Calculated properties

LDA against the same mixture relaxed again predicts that CoTi2O5 (Cmcm) (compare: mixture) has an energy in LDA above the mixture of its competing phases of 24 meV per atom.
DFT-r2SCAN gives Y$_{3}$Pd$_{6}$Zn$_{2}$ (Im-3m, #229) a volume of 19 Å³ per atom.
r2SCAN, with independent particles predicts that Sr$_{3}$CaPd (Cm, #8) has a film's extinction coefficient k at 193 nm of 0.98, a film's refractive index n at 193 nm of 0.92 and a thickness for an optical density of 3 at 193 nm of 114 nm.
DFT-r2SCAN predicts that the (211) facet of Nb$_{6}$FeAl (Pm-3, #200) has a work function of 3.9 eV.